Calculated properties

Calculations on LaCo$_{2}$SiP (I4mm) with MACE-MPA-0 (machine-learned potential) yield a bulk modulus B of 115 GPa.
Calculations on Ca$_{2}$CrN$_{3}$(100) (P$\bar{1}$) (9.4 Å thin film) with optB86b-vdW (remark: doubtful: it includes the strain energy of another functional's geometry) yield a specific surface energy of 1.29 J/m².
With DFT (r2SCAN), we obtain for a neutral Ca-site vacancy (V$_{Ca}$) (4-fold site) in Ca$_{5}$Ge$_{3}$ (I4/mcm) (supercell of 32 atoms) (remark: doubtful: the average over energy may be far from the value at the Fermi level itself, and can even change the other way) a DOS near E$_{F}$ (about ±0.4 eV) of 0.536 states/eV per atom.
With r2SCAN+rVV10, we obtain for the neutral La self-interstitial (La$_{i}$) in MgLa$_{2}$Rh$_{4}$Si$_{3}$ (P$\bar{4}$m2) (30-site supercell, all Δμ = 0 relative to the elemental phases) (remark: doubtful: it includes the strain energy of another functional's geometry) a ΔE$_{f}$ of 3.48 eV.
Calculations on BaRh$_{4}$Sn$_{6}$(001) (I$\bar{4}$2m) (14.4 Å thin film) with optB88-vdW yield a DOS near E$_{F}$ (about ±0.2 eV) of 0.470 states/eV per atom.
With SG4, we obtain for Ta$_{7}$Nb$_{7}$V$_{7}$C$_{12}$P$_{2}$ (P1) (close dopant pair) (remark: doubtful: it includes the strain energy of another functional's geometry) a binding energy E$_{b}$ of the defect pair (negative for attraction) of -1.153 eV.
With DFT (r2SCAN), we obtain for Ti$_{3}$Sn$_{2}$N$_{5}$(100) (C2/m) (20.0 Å thin film) a WF of 3.79 eV.
With DFT (r2SCAN), we obtain for a neutral Au-on-Ag antisite in Au2AgCuIn2 (P-4m2) (24-atom cell, from the pure elements) a ΔE$_{f}$ of -0.20 eV.
With DFT-PBEsol, we obtain for the (110) surface of TiAl8 (I4/mmm) (12.2 Å film) a DOS near E$_{F}$ (about ±0.2 eV) of 0.570 states/eV per atom.
Calculations on the (100) surface of Cs2AuBr7 (I4/mmm) (15.9 Å film) with DFT (r2SCAN) yield a computed smallest valence-to-conduction band gap at the same k-point of 1.340 eV.
With HSE06+D3(BJ), we obtain for Bi2CN17 (P1) (close pair) a computed largest energy gap near the Fermi level of 1.600 eV, a computed E$_{gap}$ (HOMO-LUMO) of 1.600 eV, a net μ$_{spin}$ per cell of 2 Bohr magnetons and a largest atomic spin magnetic moment of 0.491 Bohr magnetons.
Calculations on the (110) surface of wolframite-type FeMoO4 (P2/c) (10.7 Å film) with DFT-PBEsol yield a DOS near E$_{F}$ (about ±0.2 eV) of 0.473 states/eV per atom, a spin polarisation near the Fermi level of -91.54 % and a largest atomic spin magnetic moment of 3.337 Bohr magnetons.